[transition-state theory on r²SCAN+rVV10] α-cristobalite SiO2(101) with 4.9 Cl per nm², reaction Mo(CO)6 → Mo(CO)5* + CO, 1.63 nm² cell, gas at 10 Pa (remark: this method missed its lab check on sticking probabilities): Arrhenius parameter Ea for the rate constant from the adsorbed state at 250 °C = 1.49 eV, lg(A/s⁻¹) for the forward reaction of the adsorbed reactant, T = 250 °C = 14.0, log10 of the forward rate constant from the adsorbed state (s⁻¹) at 250 °C = -0.4, log10 of the rate constant of the reverse reaction in s⁻¹ at 250 °C = 10.3, log10 γ (γ = reaction probability per collision) at 250 °C = -13.8